First-principles data

When the reaction O-H* + SnI4 → O-SnI3* + HI (first ligand exchange) on OH-terminated β-Ga2O3(010) with 5.8 terminal OH/nm² plus 5.8 bridging OH/nm² (surface supercell of 1.37 nm²) is calculated with transition-state theory on rev-vdW-DF2//r2SCAN+rVV10 (remark: r2SCAN+rVV10 missed its lab check on barriers; a higher saddle may lie on the way; the products lie above the transition state), the log₁₀ of the first-order rate constant for crossing the barrier from an intermediate, in s⁻¹, at 400 °C is 7.7. We ran transition-state theory on ωB97M-V//r2SCAN+rVV10 on the reaction H* + H* → H2(g) (recombinative desorption) at neighbouring atoms of two dimers in one row (Si-H and Si-H) on H-covered Si(001)-2×1 (2.36 nm² cell) (remark: r2SCAN+rVV10 missed its lab check on barriers) and found that its log10(k/s⁻¹) at 400 °C is -6.9, its log10(k/s⁻¹) at 600 °C is -2.1, its log10(k/s⁻¹) at 800 °C is 1.0 and its log10(k/s⁻¹) at 1000 °C is 3.1. We ran transition-state theory on r2SCAN+rVV10 on the etch step (*O)3Si(SH) + HF(g) + H2O(g) → (*O)3SiF + H2O(g) + H2S(g) (HF replacing SH, with H2O as the proton's relay) on OH-terminated SiO2(101) (α-cristobalite, single silanols, 4.9 OH nm⁻²) (in-plane cell area of 1.63 nm²) (remark: this method missed its lab check on barriers) and found that its log10(k/s⁻¹) for barrier crossing from the adsorbed state at 25 °C is -6.1, its log10(k/s⁻¹) for barrier crossing from the adsorbed state at 250 °C is 1.3 and its log10(k/s⁻¹) for barrier crossing from the adsorbed state at 600 °C is 5.2. When the reaction Cl* + SiH3* → SiH3Cl (ligand's removal by a reducing agent's fragment; following SiH3Cl → SiH3* + Cl*; the grafted Si is bonded to three Ru of the surface) on uncovered Ru(0001) surface (surface supercell of 1.01 nm²) is calculated with transition-state theory on r2SCAN+rVV10 (remark: not checked against measurements; other bonds change too; the products lie above the transition state), the log10[k(100 °C)/s⁻¹], starting from the first state of the path is 0.6, the log10[k(200 °C)/s⁻¹], starting from the first state of the path is 3.3, the log10[k(300 °C)/s⁻¹], starting from the first state of the path is 5.1 and the log10[k(400 °C)/s⁻¹], starting from the first state of the path is 6.3. When the etch step (*Si)2GeF2 → the surface without it + GeF2(g) (GeF2 leaving; once the site has reacted with 1 F2) on 2×1-reconstructed Si0.5Ge0.5(100) surface, one F per dimer atom (Ge site, starting bonds (Å): F 1.72, F 1.77, Si 2.39, Si 2.40, cell 1.22 nm²) is calculated with transition-state theory on RPBE//r2SCAN+rVV10 (remark: r2SCAN+rVV10 missed its lab check on barriers; one random arrangement of the alloy; the products lie above the transition state), the log10(k/s⁻¹) for barrier crossing at 25 °C is -16.8, the log10(k/s⁻¹) for barrier crossing at 250 °C is -3.7 and the log10(k/s⁻¹) for barrier crossing at 600 °C is 3.3. When the reaction Br* + H* → HBr(g) (recombinative desorption) at an atom of a step's edge and a top atom bonded to it (Si-Br and C-H) on H-covered 4H-SiC(000-1) with bilayer steps, apart from the reacting sites (surface supercell of 2.62 nm²) is calculated with transition-state theory on ωB97M-V//r2SCAN+rVV10 (remark: r2SCAN+rVV10 missed its lab check on barriers; the products lie above the transition state; the saddle may be that of another motion), the log10(k/s⁻¹) at 1100 °C is 1.7, the log10(k/s⁻¹) at 1350 °C is 3.8 and the log10(k/s⁻¹) at 1600 °C is 5.3. We ran transition-state theory on rev-vdW-DF2//r2SCAN+rVV10 on the reaction N-H* + ZnEt2 → N-ZnEt* + C2H6 (first ligand exchange) on β-Si3N4(0001), surface coverage 6.0 NH2 nm⁻² and 6.0 NH nm⁻² (surface supercell of 1.50 nm²) (remark: r2SCAN+rVV10 missed its lab check on barriers) and found that its log10(k/s⁻¹) from the adsorbed state at 300 °C is 2.7 and its log10(k/s⁻¹) from the adsorbed state at 400 °C is 4.2. When the reaction NMe2* → MeN=CH2* + H* (ligand's decomposition on a metal; following HNMe2 → NMe2* + H) on uncovered Ir(111) surface (surface supercell of 1.02 nm²) is calculated with transition-state theory on r2SCAN+rVV10, the log10(k/s⁻¹) at 100 °C is 8.7, the log10(k/s⁻¹) at 200 °C is 9.5, the log10(k/s⁻¹) at 300 °C is 10.1 and the log10(k/s⁻¹) at 400 °C is 10.5. We ran transition-state theory on rev-vdW-DF2//r2SCAN+rVV10 on the etch step (*Ge)3GeH + HF(g) + NH3(g) → (*Ge)3GeF + H2(g) + NH3(g) (HF replacing H, with NH3 as the proton's relay) on Ge(111) surface with each topmost Ge atom bonded to one H atom (in-plane cell area of 1.25 nm²) (remark: r2SCAN+rVV10 missed its lab check on barriers) and found that its log10(k/s⁻¹) for barrier crossing from the adsorbed state at 25 °C is -6.4, its log10(k/s⁻¹) for barrier crossing from the adsorbed state at 250 °C is 1.3 and its log10(k/s⁻¹) for barrier crossing from the adsorbed state at 600 °C is 5.4.